Calculated properties

Zn<sub>22</sub>Ni<sub>3</sub> (No. 12) / r2SCAN meta-GGA / density: 7.89 g/cm³ / energy above competing phases: -1 meV/atom / cohesive energy: 1.99 eV/atom / states at Fermi level: 0.16 per eV per atom
Sn<sub>2</sub>Nb<sub>3</sub>TiC<sub>2</sub> (No. 156) / r2SCAN meta-GGA / density: 7.79 g/cm³ / energy above competing phases: 1 meV/atom / cohesive energy: 6.28 eV/atom / states at Fermi level: 0.44 per eV per atom